Compound  System  Functional  Remark  Result
Ge in place of one Si atom in the top plane of the Si-terminated C54-TiSi2(111) surface  axes a < b < c  rev-vdW-DF2  this method missed its lab check on pure metals; the clean surface is partly reconstructed  reaction energy ΔE for host + Ge(s) → Ge-substituted host + Si(s) -0.27 eV; segregation energy E_seg with respect to the same type of site at a depth of 4.4 Å (negative if this site is favoured) -0.56 eV
H in place of one Mo atom 3.1 Å below the Si-terminated tetragonal MoSi2(112) surface  H sits at the side of the vacancy, whose formation is included  BEEF-vdW on rescaled rev-vdW-DF2 geometries  the same calculation in rev-vdW-DF2 missed its lab check on pure metals  substitution energy (H taken from gaseous ½ H2, Mo returned to solid Mo) 3.67 eV; segregation energy E_seg with respect to the same type of site at a depth of 5.0 Å (negative if this site is favoured) -0.56 eV
Hf in place of one Si atom 4.9 Å below the Ni/Si-terminated NiSi(111) surface  axes b < a < c  RPBE on rescaled rev-vdW-DF2 geometries  the same calculation in rev-vdW-DF2 missed its lab check on pure metals  reaction energy ΔE for host + Hf(s) → Hf-substituted host + Si(s) 0.49 eV